Calculations on the reaction O(surface) + H2S(g) → S(surface) + H2O(g) on rearranged form of bare monoclinic HfO2(001), after replacing 0.9 O per nm² by S (A = 1.05 nm² per surface cell) with RPBE//r²SCAN+rVV10 (remark: not checked against measurements) yield a mean differential reaction energy over the range from zero to this coverage of -0.13 eV.
Calculations on the reaction OH(surface) + 1/2 F2(g) → F(surface) + 1/2 O2(g) + 1/2 H2(g) on half-OH, half-H terminated Si(100)-(2×1) surface (one of each per dimer, every OH on the same side of the row) with F in place of 0.8 OH per nm² (A = 1.18 nm² per surface cell) with rev-vdW-DF2//r²SCAN+rVV10 (remark: r2SCAN+rVV10 missed its lab check on metals) yield a mean differential reaction energy over the range from zero to this coverage of -0.61 eV.
With RPBE//r²SCAN+rVV10, we obtain for the reaction 1/2 O2(g) → O(surface) on RuAl(110) slab, initially bare, with O surface coverage of 12.0 atoms per square nanometre (A = 1.00 nm² per surface cell) (remark: r2SCAN+rVV10 missed its lab check; a rebuilt layer, which a real surface needn't reach; r2SCAN+rVV10's magnetism here may be an artefact; this coverage is unstable against its neighbours, or a lower structure was missed) a mean differential reaction energy over the range from zero to this coverage of -3.00 eV and an average ΔE of reaction over the coverage range from 8.0 per nm² to the present coverage of -2.74 eV.
Calculations on the reaction HF(g) → HF(surface, split or whole) on surface obtained by adsorbing 4.6 HF per nm² on the bare (111) face of bixbyite-structured Y2O3 (A = 1.94 nm² per surface cell) with HSE06//r²SCAN+rVV10 (remark: not checked against measurements; a rebuilt layer, which a real surface needn't reach) yield a mean differential reaction energy over the range from zero to this coverage of -2.26 eV and an average ΔE of reaction over the coverage range from 3.1 per nm² to the present coverage of -2.03 eV.
Calculations on the reaction O(surface) + 2 HCl(g) → 2 Cl(surface) + H2O(g) on formerly bare RuO2(110) after exchanging 3.4 O per nm² for Cl at 2 Cl per O (A = 1.18 nm² per surface cell) with rev-vdW-DF2//r²SCAN+rVV10 (remark: not checked against measurements; its electronic state is in doubt) yield a mean differential reaction energy over the range from zero to this coverage of -2.11 eV and an average ΔE of reaction over the coverage range from 0.9 per nm² to the present coverage of -2.04 eV.
Calculations on the reaction O(g) → O(surface) on Si0.5Ge0.5(100)-(2×1), with one H on each dimer atom, after adsorbing 3.3 O per nm² (1.23 nm² cell) with HSE06//r²SCAN+rVV10 (remark: r2SCAN+rVV10 missed its lab check on metals; a rebuilt layer, which a real surface needn't reach; one random arrangement of the alloy) yield a mean differential reaction energy over the range from zero to this coverage of -6.36 eV.
With RPBE//r²SCAN+rVV10, we obtain for the reaction NH2(surface) + 1/2 F2(g) → F(surface) + 1/2 N2(g) + H2(g) on AlN(10-10), with one NH2 on each top Al and one H on each top N, after replacing 6.5 NH2 per nm² by F (A = 0.93 nm² per surface cell) (remark: not checked against measurements) a mean differential reaction energy over the range from zero to this coverage of -3.23 eV.
Calculations on the reaction 1/2 Cl2(g) → Cl(surface) on Ag(100) + 3.0 Cl/nm² (adsorbed on the bare surface) (A = 1.33 nm² per surface cell) with rev-vdW-DF2//r²SCAN+rVV10 (remark: r2SCAN+rVV10 missed its lab check) yield a mean differential reaction energy over the range from zero to this coverage of -1.80 eV and an average ΔE of reaction over the coverage range from 0.8 per nm² to the present coverage of -1.81 eV.